r2SCAN+rVV10//rev-vdW-DF2 predicts that *CH3O → *CH3 + *O over Ru(10-15) (remark: the same calculation in rev-vdW-DF2 missed its lab check) has an activation barrier from the adsorbed reactant of 1.49 eV. optB88-vdW//rev-vdW-DF2 predicts that *MoOI2 → *MoOI + *I over Mo(110) (remark: the same calculation in rev-vdW-DF2 missed its lab check; the top lies below the separated reactants or products) has an activation barrier from the adsorbed reactant of -0.01 eV.